Simulation summary

DFT (r2SCAN) predicts that NbZr4N4 (I4/m, #87) has an optical absorption per unit volume of a small spherical particle in water between 400 and 700 nm of 18 μm²/μm³ and an optical absorption per unit volume of a small spherical particle in water between 700 and 1350 nm of 3.6 μm²/μm³. DFT (r2SCAN) gives CaY3Au2 (Pmc21) an optical absorption per unit volume of a small spherical particle in water between 400 and 700 nm of 23 μm²/μm³ and an optical absorption per unit volume of a small spherical particle in water between 700 and 1350 nm of 7.5 μm²/μm³. DFT (r2SCAN) gives RuTi4Zr (C2/m, #12) an optical absorption per unit volume of a small spherical particle in water between 400 and 700 nm of 11 μm²/μm³ and an optical absorption per unit volume of a small spherical particle in water between 700 and 1350 nm of 4.1 μm²/μm³. DFT (r2SCAN) gives GaNi2Er6 (Immm, #71) an optical absorption per unit volume of a small spherical particle in water between 400 and 700 nm of 18 μm²/μm³ and an optical absorption per unit volume of a small spherical particle in water between 700 and 1350 nm of 5.0 μm²/μm³. DFT (r2SCAN) predicts that TiMnCoGa (Pmmm) has an optical absorption per unit volume of a small spherical particle in water between 400 and 700 nm of 11 μm²/μm³ and an optical absorption per unit volume of a small spherical particle in water between 700 and 1350 nm of 3.5 μm²/μm³. DFT (r2SCAN) gives Ir3YGe2 (P6/mmm, #191) an optical absorption per unit volume of a small spherical particle in water between 400 and 700 nm of 20 μm²/μm³ and an optical absorption per unit volume of a small spherical particle in water between 700 and 1350 nm of 2.8 μm²/μm³. DFT (r2SCAN) predicts that Ga3Ti (Pm-3m, #221) has an optical absorption per unit volume of a small spherical particle in water between 400 and 700 nm of 13 μm²/μm³ and an optical absorption per unit volume of a small spherical particle in water between 700 and 1350 nm of 6.1 μm²/μm³. DFT (r2SCAN) gives CuRhMg4 (I422, #97) an optical absorption per unit volume of a small spherical particle in water between 400 and 700 nm of 18 μm²/μm³ and an optical absorption per unit volume of a small spherical particle in water between 700 and 1350 nm of 3.9 μm²/μm³.